First-principles data

r2SCAN meta-GGA predicts that CFPa (C2/m, no. 12) (remark: with spin-orbit coupling) has an energy above the lowest-energy combination of other phases of 32 meV per atom. r2SCAN meta-GGA gives Ge3Ti2 (111) (Cmce, no. 64) a surface energy per unit area of 1.30 J m⁻². DD-RSH-CAM with spin-orbit coupling gives AlCdSbTe (R3m, no. 160) a calculated energy by which the lowest direct gap exceeds the band gap with the DD-RSH-CAM functional of 0.00 eV. HSE06 hybrid DFT predicts that LiP (P21/c) has a calculated energy gap of 1.49 eV.